Simulation summary

Calculations on K2FeP2S6 (space group P21/c) with r²SCAN yield a Bader partial charge averaged over K sites of 0.86 e, a Bader partial charge averaged over Fe sites of 1.15 e, a Bader partial charge averaged over P sites of 1.37 e and a Bader partial charge averaged over S sites of -0.94 e.

Calculations on rhombohedral LaMgPt<sub>4</sub>Ga<sub>2</sub> (space group R-3m, #166) with r²SCAN yield a Bader partial charge averaged over La sites of 1.67 e, a Bader partial charge averaged over Mg sites of 1.63 e, a Bader partial charge averaged over Pt sites of -1.17 e and a Bader partial charge averaged over Ga sites of 0.69 e.

With r²SCAN+rVV10, we obtain for trigonal PbHgPaBr<sub>6</sub> (space group P-31c, #163) a Bader partial charge averaged over Pb sites of 1.22 e, a Bader partial charge averaged over Hg sites of 0.02 e, a Bader partial charge averaged over Pa sites of 2.31 e and a Bader partial charge averaged over Br sites of -0.59 e.

Calculations on rhombohedral Hf<sub>3</sub>Zr<sub>4</sub>TaN<sub>8</sub> (space group R-3m, #166) with r²SCAN yield a Bader partial charge averaged over Hf sites of 2.12 e, a Bader partial charge averaged over Zr sites of 1.89 e, a Bader partial charge averaged over Ta sites of 1.99 e and a Bader partial charge averaged over N sites of -1.99 e.

Calculations on trigonal ordered K<sub>1.5</sub>Na<sub>0.5</sub>MgCl<sub>4</sub> (space group P-3m1, #164) with r²SCAN+rVV10 yield a Bader partial charge averaged over K sites of 0.89 e, a Bader partial charge averaged over Na sites of 0.88 e, a Bader partial charge averaged over Mg sites of 1.72 e and a Bader partial charge averaged over Cl sites of -0.87 e.

With r²SCAN+rVV10, we obtain for Ba4GaBi8 (space group Pmm2) a Bader partial charge averaged over Ba sites of 1.23 e, a Bader partial charge averaged over Ga sites of -0.10 e and a Bader partial charge averaged over Bi sites of -0.60 e.

With r²SCAN, we obtain for tetragonal Mg<sub>3</sub>Ag<sub>7</sub>Zn<sub>2</sub> (space group I4/mmm, #139) a Bader partial charge averaged over Mg sites of 1.57 e, a Bader partial charge averaged over Ag sites of -0.66 e and a Bader partial charge averaged over Zn sites of -0.07 e.

With r²SCAN, we obtain for Ni5Sb (space group Cmmm) a Bader partial charge averaged over Ni sites of -0.07 e and a Bader partial charge averaged over Sb sites of 0.34 e.